DFT results

A Mo-for-Zn substitution (Mo_Zn) in wurtzite ZnO (P6₃mc) (charge +2, spin 1, about C3v symmetry, nucleus: Zn with 4 O at 1.93 to 2.05 Å, 3.36 Å from the atom with the most spin, mean of 6 alike) was studied in PBEsol on HSE06 geometries, where its ⁶⁷Zn quadrupolar coupling constant CQ equals 19.8 MHz and its net spin within the atom's Voronoi cell equals 0.004 electrons.
A H–Zn defect pair (Hᵢ–Zn_Sn) in rutile SnO₂ (P4₂/mnm) (charge 0, spin 1/2, about C1 symmetry, nucleus: Zn with 4 O at 1.95 to 2.18 Å, part of the defect, 2.35 Å from the atom with the most spin) was studied in PBEsol on HSE06 geometries, where its ⁶⁷Zn quadrupolar coupling constant CQ equals 21.8 MHz and its net spin within the atom's Voronoi cell equals -0.003 electrons.